Calculated properties

When an In atom (bonded to 4 O; to 5 O without the defect; 3.42 Å from the defect) at interstitial H (charge +1; as a hydroxyl; nearest metals Zn at 2.5 Å, Zn at 2.6 Å, In at 2.8 Å, In at 2.8 Å and In at 3.2 Å) in amorphous mixed oxide of indium, gallium and zinc in the atomic proportions 2:1:2 is calculated with DFT-r2SCAN (remark: such values missed their lab check, which had only other elements; a learned potential made the glass; includes a lasting rearrangement of the glass), the quadrupole coupling constant C_Q of ¹¹⁵In is 219 MHz and the EFG asymmetry parameter η is 0.37. We ran DFT-r2SCAN on a Zn atom (bonded to 4 O; 3.59 Å from the defect) at interstitial H (charge -1; as H on metal; nearest metals Ga at 1.6 Å, In at 2.3 Å, Zn at 2.7 Å, In at 2.8 Å and In at 3.3 Å) in amorphous mixed oxide of indium, gallium and zinc in the atomic proportions 3:2:1 (remark: such values missed their lab check; a learned potential made the glass; usually not the lowest form at this charge) and found that its nuclear quadrupole coupling constant C_Q of ⁶⁷Zn is 27.5 MHz and its EFG asymmetry parameter η is 0.83. When one impact of a neutral 25 eV Cl atom on adsorbate-free Cu(111) (incident along the normal, aimed at a point 0.1 Å from the highest Cu atom, on a line that passes 0.10 Å from Cu at the top and 1.36 Å from Cu 2.1 Å below the top, slab at 0 K) is calculated with r2SCAN molecular dynamics (remark: one trajectory, not a mean), the max. Cl depth relative to the highest host atom (positive below, negative above) is -1.19 angstrom, the projectile–Cu d_min over the whole run is 1.31 angstrom and the peak recoil kinetic energy of any single Cu atom in the slab is 22.48 eV. We ran r2SCAN ΔSCF on r2SCAN+rVV10 geometries on a surface Ta atom (bonded to 5 N, and to C of the adsorbate; 0.6 Å below the adsorbate-free surface's top heavy atom; one of 2 alike) beside intact adsorbed CoCp2 on clean (100) facet of the cubic polymorph of TaN (distorted structure) (coverage 0.65 per nm²) (remark: its lab check passed, but had no case like this; the thin slab distorts; the surface is metastable, as it has a lower form; partly dissociated, with a bond stretched by over 18%; the slab is probably too thin, so it may be 0.4 eV off; its calibration, in a metal, may not carry over) and found that its BE(Ta 4f7/2) relative to the Fermi edge with single-line experimental calibration is 23.82 eV. We ran PBEsol on HSE06 geometries on a nitrogen–scandium defect pair (N_O–Sc_Hf) in polar orthorhombic hafnium dioxide in Pca2_1 (charge +3, spin 1/2, on the O site with 3 Hf at a mean 2.10 Å, about C1 symmetry, nucleus: O with 4 Hf at 2.12 to 2.28 Å, 2.51 Å from the atom with the most spin) (remark: the electron may be partly the host's own) and found that its isotropic hyperfine interaction with the oxygen-17 nucleus is -3.50 MHz, its anisotropic ¹⁷O hyperfine coupling constant b (A∥ = a + 2b) is -3.58 MHz, its ¹⁷O quadrupolar coupling constant CQ is -1.36 MHz and its Voronoi atomic spin population ρ is 0.022 electrons. We ran r2SCAN + one-dimensional multiphonon theory with HSE06 coupling on As on Si's site next to Cl on C's site in 4H-SiC in P63mc (on the hexagonal site of C and the hexagonal site of Si, net spin 1 μB at charge +1 and 0 μB at charge 0) (remark: depends on the cell's size; from an extrapolated curve; other routes probably dominate; such values missed their lab check badly, and real capture can be far faster) and found that its hole-capture cross section of the 0 charge state at 300 K, direct multiphonon process is 2.4e-24 cm². When a free-standing (0001) film of hexagonal La2O3, space group P-3m1, 6 cation layers thick (indexed on a 3.9 × 3.9 × 6.1 Å cell, 2×2 cell, bare, doped with 2 Sr for La and 1 O vacancy per 53 Å² cell, dopants in the middle layers) is calculated with one-shot HSE06 on r2SCAN+rVV10 orbitals and geometries (remark: not checked against measurements), the solution energy (taking up rock-salt SrO and giving off hexagonal La2O3) is 0.620 eV per Sr. We ran B3LYP-D4/C-PCM on Ge-Ge bond breaking in GeH-Ge by OH⁻ in water, corner site, ten-atom Ge cage with H termination, (111)-face cluster model (3 further explicit waters, etchant at 1 mol/L, direct path with no adduct) (remark: this method missed its lab check; ωB97M-V's barriers for Ge and SiGe are far above those from measured etch rates) and found that its increase in Gibbs energy at 25 °C across the pair of points setting the barrier in ωB97M-V is 128.3 kJ/mol. When the gas-phase dissociation VCpF⁺ → VF⁺ + Cp is calculated with ωB97M-V//ωB97X-D3(BJ) (remark: not checked against measurements; unsure, as CCSD(T) disagrees), the dissociation energy (T = 0 K) is 4.61 eV. We ran ωB97M-V/SMD//B3LYP-D4 with no outer waters on the [AsO(C6H4O2)(OH)]²⁻ anion in water (trigonal pyramidal, singlet, ligand bound by 1 phenolic O; ligand, in any protonation state: catecholate) and found that its intrinsic atomic orbital partial charge on arsenic is 1.22 e, its q_IAO(cat) is -1.44 e, its IAO fragment charge of the hydroxido ligand is -0.60 e, its IAO partial charge on the oxo oxygen is -1.17 e and its most positive IAO partial charge among the hydrogen atoms is 0.350 e. When As migration by the interstitial mechanism in ZrSiO4 in I41/amd (path: the lowest for long-range travel along one line, charge +3) is calculated with DFT-r2SCAN (remark: a rival form or path lies close; not checked against measurements), the migration energy Em at ΔV/V0 = -1.5% (hydrostatic) is 1.315 eV, the migration energy Em at ΔV/V0 = +1.5% (hydrostatic) is 1.333 eV, the Em at -2% biaxial (001) in-plane strain is 1.227 eV, the Em at +2% biaxial (001) in-plane strain is 1.385 eV, the activation energy for migration with uniaxial stress along [100] giving -1% strain is 1.284 eV and the activation energy for migration with uniaxial stress along [100] giving +1% strain is 1.328 eV. We ran TASK on a near-interface W vacancy in the amorphous Al2O3/monolayer WSe2 stack (3.2 Å into the monolayer WSe2 from interface 2, at a site bonded to 6 Se) (remark: one site in one model; the carrier is trapped on other atoms nearby; the same calculation in HSE06 missed its lab check) and found that its trap level Et(0/-1) measured from EV of the WSe2 monolayer is 0.51 eV. When S diffusion into the Si-terminated hexagonal MoSi2(10-11) surface (1.4 S atoms/nm², from its most stable site on the surface to that up to 2.15 Å deep) is calculated with rev-vdW-DF2 + harmonic transition-state theory (remark: not checked against measurements; the saddle leads to a state with a displaced host atom), the decimal logarithm of the rate constant k in reciprocal seconds at 200 °C is -42.6, the decimal logarithm of the rate constant k in reciprocal seconds at 300 °C is -32.9 and the decimal logarithm of the rate constant k in reciprocal seconds at 400 °C is -26.2. We ran r2SCAN on r2SCAN+rVV10 geometries on vanadium-doped 2H-WSe2 (P63/mmc) at a doping level of 6.7×10²⁰ atoms/cm³ (4.17% W-site substitution) (bulk layered crystal, periodic array of neutral dopants, at the undoped r2SCAN+rVV10 lattice, no spin-orbit coupling) (remark: the same calculation in HSE06 missed its lab check) and found that its optical hole mass with EF shifted rigidly in the undoped host bands to give the same hole count is 0.858 m_e and its unscreened plasma energy Ep for an equal density of holes in the frozen band structure of the undoped crystal is 1.04 eV. We ran optB88-vdW//rev-vdW-DF2 on the reaction Ti(C6H6)* → Ti* + C6H6* on Si/Ti-terminated Ti5Si3(0001) (remark: this method puts whole depositions too far uphill; the program warned about an electronic state) and found that its surface reaction energy ΔE, each adsorbate in its own cell is 0.41 eV. When the reaction O-AlMeCl* + H2O2 → O-AlCl(OMe)* + H2O (oxidant's insertion; following O-H* + AlMe2Cl → O-AlMeCl* + CH4; the grafted Al is bonded to one O and two OH of the surface) on hydroxylated α-Al2O3(0001) with 15.3 bridging OH per nm² (1.37 nm² cell) is calculated with r2SCAN+rVV10, the length of the newly formed Al–O bond in the product is 1.78 angstrom and the length of the newly formed C–O bond in the product is 1.41 angstrom.